Simulation summary

* At2Br (C2): TASK mean electron mass 0.94 m_e
* Na₂CdTiO₄ (No. 82): DFT-PBEsol mean electron mass 0.65 m_e
* YScTaNbO₈ (No. 3): DFT-r2SCAN mean electron mass 2.25 m_e
* cadmium iodide (No. 164), nanosheet, layer count 3: HSE03 mean electron mass 0.44 m_e
* Pb3Sn2SeTe4 (Imm2): DFT-PBEsol (remark: doubtful: the gap is so narrow that the bands may be inverted) mean electron mass 0.13 m_e
* Be₄CdTe₅ (No. 119): DFT-PBEsol mean electron mass 0.37 m_e
* Ga2Al3As4Sb (Imm2): r²SCAN-L mean electron mass 0.10 m_e
* Rb₄ICl₇ (No. 38): r²SCAN+rVV10 (remark: doubtful) mean electron mass 1.43 m_e
* MoSeTe (No. 58): DFT-r2SCAN mean electron mass 0.49 m_e
* GeSeS (No. 7): TM mean electron mass 0.63 m_e
* Cd3HgSe2S2 (Amm2): WC mean electron mass 0.05 m_e
* Ge₃S₂I₂ (No. 12), nanosheet, layer count 2: rVV10 (remark: doubtful: the result may have an error that comes from the set-up or the analysis) mean electron mass 0.20 m_e
* C₂N₂H₅Cl (No. 36), nanosheet, layer count 3: TASK mean electron mass 3.10 m_e
* Cd₃ZnS₂Te₂ (No. 156): N12-SX mean electron mass 0.16 m_e
* Cs₂MgMnF₆ (No. 123): DFT-PBEsol (remark: doubtful) mean electron mass 4.18 m_e
* GaAlB2P4 (Cm): DFT-r2SCAN mean electron mass 0.37 m_e
* MgHg₂S₃ (No. 36): DFT-r2SCAN mean electron mass 0.15 m_e
* SrUO4 (R-3m): DFT (LDA) (remark: doubtful) mean electron mass 4.64 m_e
* Na₃Ba₃PBi₂ (No. 189): DFT-r2SCAN mean electron mass 0.19 m_e
* CdSnPAs (No. 24): DFT-r2SCAN mean electron mass 0.03 m_e
* Cs₂MgSn (No. 63): DFT-r2SCAN mean electron mass 0.51 m_e
* MgHgS₂ (No. 33): DFT-PBEsol mean electron mass 0.17 m_e
* SrCa₃Zn₄O₈ (No. 6): DFT-r2SCAN mean electron mass 0.35 m_e
* FrScSe₂ (No. 194): DFT-r2SCAN mean electron mass 0.58 m_e
* RbScTe₂ (No. 166): HISS mean electron mass 0.54 m_e
* SnSSe (No. 12): r²SCAN+D3(BJ)-ATM (remark: doubtful) mean electron mass 0.59 m_e
* InAl₂Ga₃Se₅S (No. 8): r²SCAN+D3(BJ) (remark: doubtful) mean electron mass 0.40 m_e
* Ga₂Ti₂O₇ (No. 14): GAM (remark: doubtful) mean electron mass 3.27 m_e
* KTlCl₂ (No. 225): DFT-r2SCAN mean electron mass 0.49 m_e
* BaCaPdO3 (C2/c): DFT-r2SCAN mean electron mass 0.45 m_e
* SrPb₃Cu₂O₆ (No. 5): DFT-r2SCAN (remark: doubtful) mean electron mass 0.95 m_e
* GaB₃N₃P (No. 156): GLLB-SC mean electron mass 0.38 m_e